Computed values

| formula | system | theory | remark | result |
|---|---|---|---|---|
| a-In-Ga-O (cation ratio In:Ga = 1:2) | Ga atom (neighbours O at 1.81, 1.84, 1.86 and 1.90 Å; nearest metal Ga at 2.70 Å; 3.43 Å from the defect) at an O vacancy (charge +2; the missing O was bonded to 1 In and 2 Ga; nearest metals Ga at 2.1 Å, In at 2.1 Å, Ga at 2.2 Å, Ga at 2.6 Å and Ga at 3.4 Å) | LAK on r2SCAN geometries | such values missed their lab check; a learned potential made the glass | quadrupole coupling C_Q of ⁷¹Ga 29.2 MHz; field-gradient asymmetry η 0.29 |
| a-In-Ga-O (cation ratio In:Ga = 1:1) | Ga atom (bonded to 4 O; 2.34 Å from the defect) at two interstitial H from a split H2 (charge 0; as one H on metal and a hydroxyl; the metals nearest to either H are In at 1.8 Å, Ga at 2.3 Å, In at 2.7 Å, In at 2.7 Å and In at 2.8 Å) | r²SCAN | such values missed their lab check; a learned potential made the glass | quadrupole coupling C_Q of ⁷¹Ga 21.0 MHz; field-gradient asymmetry η 0.83 |
| amorphous Ga-Zn oxide (Ga:Zn = 5:1) | Ga atom (bonded to 5 O; 3.08 Å from the defect) at interstitial H (charge -1; as H on metal; nearest metals Zn at 1.7 Å, Ga at 1.7 Å, Zn at 2.8 Å, Ga at 3.1 Å and Ga at 3.1 Å) | LAK on r2SCAN geometries | such values missed their lab check; a learned potential made the glass; usually not the lowest form at this charge | quadrupole coupling C_Q of ⁷¹Ga -17.9 MHz |
| a-Ga-Zn-O (cation ratio Ga:Zn = 2:1) | Ga atom (bonded to 5 O; 3.90 Å from the defect) at an O vacancy holding two H (charge 0; as two H on metals; the missing O was bonded to 2 Ga and 1 Zn; nearest metals Ga at 1.7 Å, Ga at 1.9 Å, Zn at 2.0 Å, Zn at 3.0 Å and Ga at 3.1 Å) | HSE06 on r2SCAN geometries | such values missed their lab check; a learned potential made the glass | quadrupole coupling C_Q of ⁷¹Ga -14.3 MHz |
| a-InGaZnO (In:Ga:Zn = 1:4:1) | Ga atom (bonded to 5 O; 3.34 Å from the defect) at an O vacancy holding one H (charge -1; as H on metal; the missing O was bonded to 1 In and 2 Ga; nearest metals In at 1.8 Å, Ga at 1.8 Å, Ga at 2.4 Å, Ga at 3.2 Å and Ga at 3.3 Å) | LAK on r2SCAN geometries | such values missed their lab check; a learned potential made the glass; metals trap two of the electrons, and in HSE06 such forms are almost never as stable as charge +1; the sign means little, as η is near 1 | quadrupole coupling C_Q of ⁷¹Ga -4.4 MHz |
| a-InGaZnO (In:Ga:Zn = 2:3:1) | Ga atom (bonded to 4 O; 3.07 Å from the defect) at interstitial H (charge +1; as a hydroxyl; nearest metals Zn at 2.5 Å, In at 2.7 Å, Zn at 2.7 Å, In at 2.8 Å and Ga at 3.1 Å) | r²SCAN | such values missed their lab check; a learned potential made the glass; includes a lasting rearrangement of the glass | quadrupole coupling C_Q of ⁷¹Ga -9.7 MHz; field-gradient asymmetry η 0.87 |
| a-In-Ga-O (cation ratio In:Ga = 1:5) | Ga atom (neighbours O at 1.82, 1.83, 1.83 and 1.84 Å; nearest metal Ga at 2.83 Å; 2.02 Å from the defect) at an O vacancy (charge +2; the missing O was bonded to 3 Ga; nearest metals Ga at 2.0 Å, Ga at 2.0 Å, Ga at 2.3 Å, Ga at 2.8 Å and Ga at 3.0 Å) | r²SCAN | such values missed their lab check; a learned potential made the glass | quadrupole coupling C_Q of ⁷¹Ga 23.6 MHz; field-gradient asymmetry η 0.62 |
| a-InGaZnO (In:Ga:Zn = 3:2:1) | Ga atom (bonded to 4 O; to 5 O without the defect; 2.46 Å from the defect) at interstitial H (charge -1; as a hydroxyl; nearest metals Ga at 2.4 Å, Ga at 2.5 Å, In at 2.6 Å, In at 2.9 Å and Ga at 3.3 Å) | LAK on r2SCAN geometries | such values missed their lab check; a learned potential made the glass; metals trap two of the electrons, and in HSE06 such forms are almost never as stable as charge +1 | quadrupole coupling C_Q of ⁷¹Ga 24.5 MHz |
| a-Ga-Zn-O (cation ratio Ga:Zn = 1:1) | Ga atom (bonded to 4 O; 2.59 Å from the defect) at interstitial H (charge +1; as a hydroxyl; nearest metals Ga at 2.4 Å, Ga at 2.5 Å, Ga at 2.6 Å, Zn at 2.9 Å and Zn at 3.1 Å) | r²SCAN | such values missed their lab check; a learned potential made the glass; includes a lasting rearrangement of the glass | quadrupole coupling C_Q of ⁷¹Ga -14.8 MHz; field-gradient asymmetry η 0.81 |
| amorphous In-Ga-Zn oxide (In:Ga:Zn = 2:1:3) | Ga atom (bonded to 4 O; 3.11 Å from the defect) at interstitial H (charge -1; as a hydroxyl; nearest metals Zn at 2.6 Å, Zn at 2.6 Å, In at 2.6 Å, In at 2.8 Å and In at 2.8 Å) | r²SCAN | such values missed their lab check; a learned potential made the glass; it may ionize in a larger cell; metals trap two of the electrons, and in HSE06 such forms are almost never as stable as charge +1; includes a lasting rearrangement of the glass; the sign means little, as η is near 1 | quadrupole coupling C_Q of ⁷¹Ga 13.3 MHz; field-gradient asymmetry η 0.93 |
| a-In-Ga-O (cation ratio In:Ga = 2:1) | Ga atom (bonded to 4 O; 3.89 Å from the defect) at interstitial H (charge -1; as H on metal; nearest metals In at 1.8 Å, In at 2.0 Å, Ga at 2.4 Å, Ga at 3.3 Å and Ga at 3.6 Å) | LAK on r2SCAN geometries | such values missed their lab check; a learned potential made the glass; usually not the lowest form at this charge | quadrupole coupling C_Q of ⁷¹Ga 13.0 MHz |
| amorphous In-Ga-Zn oxide (In:Ga:Zn = 2:1:2) | Ga atom (bonded to 4 O; 2.98 Å from the defect) at two interstitial H from a split H2 (charge 0; as one H on metal and a hydroxyl; the metals nearest to either H are In at 1.9 Å, Zn at 2.4 Å, Zn at 2.4 Å, Zn at 2.5 Å and Zn at 2.5 Å) | r²SCAN | such values missed their lab check; a learned potential made the glass | quadrupole coupling C_Q of ⁷¹Ga 20.8 MHz; field-gradient asymmetry η 0.50 |
| Ga2O3 (amorphous) | Ga atom (bonded to 6 O; 2.33 Å from the defect) at interstitial H (charge +1; as a hydroxyl; nearest metals Ga at 2.3 Å, Ga at 2.4 Å, Ga at 2.7 Å, Ga at 2.7 Å and Ga at 3.0 Å) | LAK on r2SCAN geometries | such values missed their lab check; a learned potential made the glass | quadrupole coupling C_Q of ⁷¹Ga -17.3 MHz |
| amorphous In-Ga-Zn oxide (In:Ga:Zn = 5:1:6) | Ga atom (bonded to 4 O; 3.85 Å from the defect) at interstitial H (charge -1; as H on metal; nearest metals Zn at 1.6 Å, Zn at 1.7 Å, In at 3.1 Å, In at 3.4 Å and Zn at 3.4 Å) | HSE06 on r2SCAN geometries | such values missed their lab check; a learned potential made the glass; usually not the lowest form at this charge; includes a lasting rearrangement of the glass; the sign means little, as η is near 1 | quadrupole coupling C_Q of ⁷¹Ga -14.5 MHz |
| a-InGaZnO (In:Ga:Zn = 1:1:2) | Ga atom (bonded to 4 O; 3.51 Å from the defect) at an O vacancy holding one H (charge -1; as H on metal; the missing O was bonded to 1 In, 1 Ga and 2 Zn; nearest metals In at 1.7 Å, Zn at 2.1 Å, Zn at 2.2 Å, Ga at 2.6 Å and Ga at 3.5 Å) | r²SCAN | such values missed their lab check; a learned potential made the glass; metals trap two of the electrons, and in HSE06 such forms are almost never as stable as charge +1 | quadrupole coupling C_Q of ⁷¹Ga 24.9 MHz; field-gradient asymmetry η 0.50 |
| a-Ga-Zn-O (cation ratio Ga:Zn = 1:2) | Ga atom (bonded to 4 O; 3.41 Å from the defect) at an O vacancy (charge 0; the missing O was bonded to 1 Ga and 2 Zn; nearest metals Zn at 1.3 Å, Ga at 1.6 Å, Zn at 2.2 Å, Zn at 3.4 Å and Ga at 3.4 Å) | HSE06 on r2SCAN geometries | such values missed their lab check; a learned potential made the glass | quadrupole coupling C_Q of ⁷¹Ga -11.2 MHz |
| a-In-Ga-O (cation ratio In:Ga = 3:1) | Ga atom (neighbours O at 1.81, 1.87 and 1.87 Å; H at 1.56 Å; nearest metal Ga at 3.04 Å; 1.56 Å from the defect) at an O vacancy holding one H (charge -1; as H on metal; the missing O was bonded to 2 In and 2 Ga; nearest metals Ga at 1.8 Å, In at 2.3 Å, In at 2.6 Å, Ga at 3.4 Å and Ga at 3.5 Å) | r²SCAN | such values missed their lab check; a learned potential made the glass; the structure isn't a minimum in HSE06; it may ionize in a larger cell; metals trap two of the electrons, and in HSE06 such forms are almost never as stable as charge +1; includes a lasting rearrangement of the glass | quadrupole coupling C_Q of ⁷¹Ga 20.1 MHz; field-gradient asymmetry η 0.70 |
| a-Ga-Zn-O (cation ratio Ga:Zn = 1:5) | Ga atom (bonded to 5 O; 3.85 Å from the defect) at interstitial H (charge -1; as H on metal; nearest metals Zn at 1.6 Å, Zn at 1.7 Å, Zn at 2.5 Å, Zn at 3.0 Å and Ga at 3.0 Å) | LAK on r2SCAN geometries | such values missed their lab check; a learned potential made the glass; usually not the lowest form at this charge; includes a lasting rearrangement of the glass; the sign means little, as η is near 1 | quadrupole coupling C_Q of ⁷¹Ga 21.7 MHz |
| a-InGaZnO (In:Ga:Zn = 1:1:4) | Ga atom (bonded to 4 O; 3.29 Å from the defect) at interstitial H (charge +1; as a hydroxyl; nearest metals Zn at 2.3 Å, Ga at 2.4 Å, Zn at 2.5 Å, Ga at 2.6 Å and Zn at 3.1 Å) | LAK on r2SCAN geometries | such values missed their lab check; a learned potential made the glass; includes a lasting rearrangement of the glass | quadrupole coupling C_Q of ⁷¹Ga 11.4 MHz |
| a-InGaZnO (In:Ga:Zn = 1:3:2) | Ga atom (bonded to 4 O at 1.84 to 1.88 Å), quenched sample no. 8, free of defects | r2SCAN with semicore states | such values missed their lab check; a learned potential made the glass | quadrupole coupling C_Q of ⁷¹Ga 19.8 MHz |
| amorphous In-Ga-Zn oxide (In:Ga:Zn = 1:3:6) | Ga atom (with a share of the trapped electrons; neighbours O at 1.88, 1.89 and 1.96 Å; nearest metal Ga at 2.39 Å; 1.73 Å from the defect) at an O vacancy with one H 3.7 Å away (charge -1; as H on metal; the missing O was bonded to 1 Ga and 3 Zn; the metals nearest to the vacant site are Ga at 1.3 Å, Ga at 1.7 Å, Zn at 2.3 Å, Zn at 3.3 Å and Zn at 3.4 Å) | LAK on r2SCAN geometries | such values missed their lab check; a learned potential made the glass; metals trap two of the electrons, and in HSE06 such forms are almost never as stable as charge +1 | quadrupole coupling C_Q of ⁷¹Ga -28.5 MHz; field-gradient asymmetry η 0.33 |